Simulation summary

## orthorhombic CdIn<sub>2</sub>Te<sub>4</sub> (cadmium indium telluride) [#40]
rSCAN results
remark: doubtful: it includes the strain energy of another functional's geometry
ΔE vs. I-4 order: 15.06 meV per atom

## orthorhombic ZnCdSiTe<sub>4</sub> [#39]
DFT (PBE) results
remark: doubtful: it includes the strain energy of another functional's geometry
ΔE vs. I-4 order: 1.546 meV per atom

## orthorhombic Sc<sub>2</sub>CdS<sub>4</sub> [#39]
DFT (PBE) results
remark: doubtful: it includes the strain energy of another functional's geometry
ΔE vs. I-4 order: 11.53 meV per atom

## AgCuIn2Se4 [Ama2]
DFT (PBE) results
ΔE vs. I-4 order: 36.62 meV per atom

## orthorhombic PbAg<sub>2</sub>GeS<sub>4</sub> [#42]
DFT (PBE) results
remark: doubtful: it includes the strain energy of another functional's geometry
ΔE vs. I-4 order: -26.43 meV per atom

## SrCaZrTiO6 [P4/n]
WC results
remark: doubtful: it includes the strain energy of another functional's geometry
ΔE vs. I-4 order: 3.102 meV per atom

## orthorhombic ordered AgGa<sub>0.5</sub>Al<sub>0.5</sub>S<sub>2</sub> [#39]
HSEsol results
remark: doubtful: it includes the strain energy of another functional's geometry
ΔE vs. I-4 order: 68.23 meV per atom

## orthorhombic ordered Sn<sub>0.25</sub>Ge<sub>0.625</sub>Si<sub>0.125</sub> [#42]
SevenNet-l3i5+D3(BJ) (machine-learned potential) results
ΔE vs. I-4 order: 2.875 meV per atom